Simulation summary

InGaZnO4 in a low-density amorphous state at 4.75 g/cm³, Zn atom (bonded to 5 O; 2.93 Å from the defect) at interstitial H (charge -1; as a hydroxyl; nearest metals Zn at 2.4 Å, In at 2.5 Å, Zn at 2.5 Å, Zn at 2.9 Å and Ga at 3.1 Å)
functional: r2SCAN
remark: not checked against measurements; a learned potential made the glass; metals trap two of the electrons, and in HSE06 such forms are almost never as stable as charge +1; without the cell's charged background, about 0.2 eV higher per unit of positive charge; with the core hole its sign may differ
Zn 1s binding energy shift without final-state effects, relative to the Zn average in the defect-free film: -0.36 eV
initial-state chemical shift of the Zn 1s XPS binding energy from the same atom's defect-free value: -0.08 eV

neutral O atom interacting with a neutral Hf atom in vacuum, lowest electronic state found, relative to the separated-atom limit
functional: scalar-relativistic LDA
remark: not checked against measurements
energy relative to the separated atoms at R = 0.5 Å: 838.7 eV
energy relative to the separated atoms at R = 0.6 Å: 455.4 eV
energy relative to the separated atoms at R = 0.7 Å: 250.3 eV

an O vacancy in amorphous In-Zn oxide (In:Zn = 5:1), 174-atom sample no. 5, Fermi level at the conduction band minimum, against ½O2
functional: HSE06
remark: a learned potential made the glass; not checked against measurements; corrected for the glass's own relaxation
formation energy at the most stable site in charge state +2: 1.22 eV

zirconium silicide (ZrSi2) (Cmcm, orthorhombic), C_Si, 4c Si position, closest atom Si at 2.60 Å
functional: RPBE + defect scattering theory
remark: not checked against measurements
orientationally averaged specific residual resistivity (dilute limit): 31.5 μΩ cm per at.%

trigonal V6C5
functional: rev-vdW-DF2
remark: not checked against measurements
harmonic formation free energy at 200 °C: -0.615 eV per atom
harmonic formation free energy at 300 °C: -0.608 eV per atom
harmonic formation free energy at 400 °C: -0.602 eV per atom

neutral Mn atom interacting with a neutral Pd atom in vacuum, lowest electronic state found, relative to the separated-atom limit
functional: scalar-relativistic Hartree-Fock
remark: not checked against measurements
energy relative to the separated atoms at R = 0.25 Å: 11665.4 eV
energy relative to the separated atoms at R = 0.3 Å: 7499.4 eV
energy relative to the separated atoms at R = 0.35 Å: 5037.7 eV
energy relative to the separated atoms at R = 0.4 Å: 3508.5 eV
energy relative to the separated atoms at R = 0.45 Å: 2513.7 eV
energy relative to the separated atoms at R = 0.5 Å: 1852.0 eV

otherwise clean Ge(001)-2×1, reaction BH2* → BH* + H* (decomposition of an adsorbed fragment; the group's H moves to a surface Ge atom that is bonded to its site, and its B atom bonds to a surface Ge atom that is bonded to its site) at neighbouring atoms of two dimers in one row (Ge-BH2 and Ge-H), 2.56 nm² cell
functional: RPBE//r2SCAN+rVV10
remark: not checked against measurements; other bonds change too; the surface rearranged as it relaxed
net energy change on reaction, ΔE: 0.39 eV

a-In–Ga–Zn–O with cation ratio In:Ga:Zn = 1:1:2, O atom (bonded to 1 In, 1 Ga and 2 Zn; 2.86 Å from the defect) at an O vacancy (charge 0; the missing O was bonded to 2 In and 2 Zn; nearest metals Zn at 1.7 Å, In at 2.0 Å, In at 2.1 Å, Zn at 2.4 Å and In at 3.2 Å)
functional: HSE06 on r2SCAN geometries
remark: such values missed their lab check; a learned potential made the glass
C_Q (e²qQ/h) of ¹⁷O: -3.26 MHz

Ni_4 cluster adsorbed on W(110), energetically best mounded or standing shape
functional: r2SCAN+rVV10
minimum Ni–Ni distance within the cluster: 2.26 Å
shortest interatomic distance to W in the surface: 2.36 Å
net atomic charge summed over the cluster, Bader method: -1.11 e
Hirshfeld net spin population N↑ − N↓ of the cluster: 1.3 μB
adhesion energy of the cluster to the support, without cluster relaxation energy (positive = attractive): 11.09 eV

aluminum nitride (AlN) (F-43m, cubic), Sn on N's site at the intrinsic stacking fault on (111), q = -1, with respect to the same defect in the bulk on the polar fault's low-energy side
functional: r2SCAN (VASP)
remark: not checked against measurements; uncertain by about 0.02 eV from the potential step across the fault
site energy E_site in hexagonal (ABA) stacking at a distance of 0.3 Å from the central plane of the fault in the anion-face direction: 0.602 eV
site energy ΔE in a hexagonal (h) stacking environment, 2.2 Å from the centre of the planar defect towards the cation-terminated face: 0.621 eV
relative energy of the site in a cubic-stacked layer 2.8 Å from the fault centre towards the anion-terminated face: 0.144 eV
E_site at d = 4.7 Å from the fault center (cation-face side, cubic layer): 0.435 eV
E_site at d = 12.3 Å from the fault center (cation-face side, cubic layer): 0.526 eV

SiH4 adsorbed on low-cristobalite SiO2(101) with a surface F density of 4.9 nm⁻², non-dissociative adsorption, θ = 0.61 nm⁻²
functional: r2SCAN+rVV10
remark: not checked against measurements
adsorption energy, defined as E(adsorbate/surface) − E(surface) − E(free adsorbate): -0.20 eV

a-CaMgSi2O6, reaction Mg-O + H2O → Mg-OH + H-O of one molecule with one Mg-O bond, at one 2.02 Å bond picked for a low transition state and for a low product, with the attacked Mg bonded to 5 O, and the leaving O to 1 Si, 1 Mg and 1 Ca at angles of 88° and 118° to the bond, with the molecule beside it, before it reacts
functional: r2SCAN+rVV10
remark: a learned potential made the glass; other bonds change too
Bader atomic charge Q of the attacked magnesium centre: 1.69 e
QTAIM charge of the leaving O atom: -1.61 e
AIM charge on the oxygen atom from the reactant molecule: -1.38 e
QTAIM charge of the transferred H atom: 0.65 e

buckled-dimer Si0.5Ge0.5(100)p(2×2) surface without adsorbates, surface Si atom (bonded to 3 Si and Ge, and to Al of the adsorbate; 1.8 Å below the adsorbate-free surface's top heavy atom) beside reacted AlMe3 (split into C2H6Al (on Ge and Si) and CH3 (on Si)), θ = 0.82 nm⁻²
functional: r2SCAN ΔSCF on r2SCAN+rVV10 geometries
remark: its lab check passed, but had no case like this; one random arrangement of the alloy; other products may be lower
Si 2p3/2 core ionization energy (relative to the vacuum level of the surface with no adsorbate, calibrated using one experimental peak): 104.35 eV
EB(Si 2p3/2) − EB(substrate Si 2p3/2): 0.14 eV
initial-state Si 2p3/2 chemical shift referenced to the substrate signal: 0.08 eV
final-state component of the Si 2p3/2 CLS (referenced to the substrate line): 0.06 eV

reaction IrCl3* + Si* → IrCl2* + SiCl* on Si-terminated IrSi(011) (axes b < a < c)
functional: r2SCAN+rVV10//rev-vdW-DF2
remark: this method puts whole depositions too far uphill; a bond is so stretched that an adsorbate may be little more than its pieces
reaction energy at infinite separation of the adsorbed species: -0.81 eV

the aqueous cleavage of the B-O bond of B(OH)F-OSi(OH)3 (a cluster model of borosilicate glass) by HF2⁻, 3 further explicit waters, etchant at 1 mol/L, associative path
functional: r2SCAN-D4/SMD//B3LYP-D4
remark: this method missed its lab check
G(reactant complex) − G(separated reactants) at 25 °C: -4.4 kJ/mol
ΔG_TS1 relative to the sum of the isolated reactants (B–F bond making, T = 25 °C): 11.4 kJ/mol
ΔG(separated reactants → intermediate adduct) at 25 °C: -34.6 kJ/mol
free energy of the second transition state (B–O bond breaking and 2 hydrogen transfers) with respect to the isolated reactants at 25 °C: 18.1 kJ/mol
G(product complex) − G(separated reactants) at 25 °C: -50.4 kJ/mol

the reaction Hf(N(CH3)2)2(NH2)* → Hf(N(CH3)2)2* + NH2* on Hf/N-terminated HfN(100)
functional: r2SCAN+rVV10//rev-vdW-DF2
remark: this method puts whole depositions too far uphill; the program warned about an electronic state
reaction energy at infinite separation of the adsorbed species: 0.33 eV